DFT results

PBEsol gives GaAl2N2P (space group P3m1) a frequency of the lowest Γ-point optical mode (negative values denote imaginary frequencies) of 107.7 1/cm, a phonon-limited basal-plane resistivity at 300 K of 38.79 uOhm cm, a 300 K lattice-scattering resistivity along c of 56.97 uOhm cm, an electron-phonon coupling constant λ of 0.275 and an electronic MFP λe (T = 300 K) of 16.21 nm. PET-OMAD-S (machine-learned potential) gives Rb2BaMgSb2 (space group P-4m2) a frequency of the lowest Γ-point optical mode (negative values denote imaginary frequencies) of 36.13 1/cm. HSE06 gives YZrNi4Al2 (space group P-6m2) a frequency of the lowest Γ-point optical mode (negative values denote imaginary frequencies) of 99.66 1/cm. r²SCAN gives Au4In7Cu (space group P-43m) a frequency of the lowest Γ-point optical mode (negative values denote imaginary frequencies) of 34.75 1/cm. r2SCAN+D3(BJ)-ATM gives pyrochlore Sc2Si2O7 (space group Fd-3m) (-2% biaxial strain in the (111) plane) a frequency of the lowest Γ-point optical mode (negative values denote imaginary frequencies) of -25.77 1/cm, a one-third of the trace of the high-frequency dielectric tensor of 4.088, a polarization-averaged long-wavelength refractive index of 2.022 and a ne − no of 0.004. Measurements on unstrained Sc2Si2O7 (thortveitite, C2/m) find a refractive index of 1.756 (single crystal, at 589 nm, least principal value). PBEsol predicts that CuNb2Sb3 (space group P-4m2) (+0.75% uniaxial strain along [001]) has a frequency of the lowest Γ-point optical mode (negative values denote imaginary frequencies) of 91.03 1/cm. PBEsol predicts that Au2TiSe3 (space group Imm2) has a frequency of the lowest Γ-point optical mode (negative values denote imaginary frequencies) of -38.27 1/cm. PET-OMAD-S (machine-learned potential) predicts that Pd4Se (space group P-421c) (+3.6% uniaxial strain along [001], other dimensions held) has a frequency of the lowest Γ-point optical mode (negative values denote imaginary frequencies) of 61.30 1/cm. r²SCAN gives MgGeO3 ilmenite (-3% uniaxial strain along [0001]) a frequency of the lowest Γ-point optical mode (negative values denote imaginary frequencies) of 210.7 1/cm, a one-third of the trace of the high-frequency dielectric tensor of 3.395, a polarization-averaged long-wavelength refractive index of 1.843 and a ne − no of -0.098. As measured, unstrained MgGeO3 (phase not stated) has a refractive index of 1.755 (at 589 nm, middle principal value). HSE06 predicts that ordered Ba0.25Sr0.75NiSi (space group I4mm) has a frequency of the lowest Γ-point optical mode (negative values denote imaginary frequencies) of 70.62 1/cm. PET-MAD-S 1.6 (machine-learned potential) gives ordered Si0.5Ge0.5 (space group P3m1) (+1.5% biaxial strain in the (0001) plane) a frequency of the lowest Γ-point optical mode (negative values denote imaginary frequencies) of 57.13 1/cm. SG4 gives Hf3TaN (space group Pm-3m) a frequency of the lowest Γ-point optical mode (negative values denote imaginary frequencies) of 123.3 1/cm.